DFT results

Formula  Space group  Case  Functional  Remark  Electron effective mass [m_0]  observed
BeCu2GeS4  Aem2  -  TM  -  0.45  -
Pb2TiBaO6  #216  -  DFT-PBEsol  -  0.37  -
KBeP  P63/mmc  -  revTPSS  -  0.43  -
GeAsSe  Pnna  -  r²SCAN+rVV10  -  0.43  -
CO2  #12  -  DFT-HSE06  -  1.13  -
chalcopyrite AlAgTe2  -  +1.5% isotropic strain within the (100) plane  DFT-HSE06  -  0.14  -
SrS3  #41  -2.4% isotropic strain within the (001) plane  DFT-HSE06  doubtful: two programs disagree under PBEsol  0.78  -
C8H6S2  #14  -0.75% uniaxial strain parallel to [001]  SCAN  -  2.84  -
MgCN2  #166  biaxially strained by -1.5% in the (11-20) plane, cell otherwise fixed  SCAN+rVV10  doubtful  0.93  -
AuAg2CsS2  #15  lattice parameters set to RbAg2AuS2 values  DFT (LDA)  doubtful  0.47  -
ScGe3O6H3  R3m  -  DFT-PBEsol  -  0.81  -
β-cristobalite SiO2  I-42d  -1.2% biaxial strain in the (100) plane  GLLB-SC  -  0.60  SiO2 (amorphous): electron mass 0.5 m_e (film, tunnelling effective mass, thermally grown thin oxide, Fowler-Nordheim tunnelling)
RhTeCl  #12  under +1.2% shear between [001] and [010]  rev-vdW-DF2  doubtful  0.43  -
C14H24Pb2  #12  -  mTASK  doubtful  4.57  -
C12H12S4  #14  P = 2 GPa  DFT (LDA)  -  4.48  -
C2P2O6S2  #15  P = 6 GPa  DFT-r2SCAN  -  1.04  -
In2Al4PSb5  Cm  -  DFT-PBEsol  -  0.06  -
delafossite AgInO2  #166  under +2.25% shear between [1-100] and [11-20]  DFT-PBEsol  doubtful: the gap is so narrow that the bands may be inverted  0.30  -
MgZn5S6  C222  -  DFT-PBEsol  -  0.18  -
COSe  #160  +1.5% isotropic strain within the (10-10) plane  TASK  doubtful  3.02  -
In2MgS4  #166  -  rev-vdW-DF2  -  0.17  -
ZrGeO4  P4/nbm  -1% biaxial strain in the (001) plane  r²SCAN+D3(BJ)  -  1.11  -
C2H3AuClN  #11  P = 0.5 GPa  TPSS  doubtful  1.05  -
Ti2LaLiO6  #146  -  vdW-DF-C09  -  1.21  -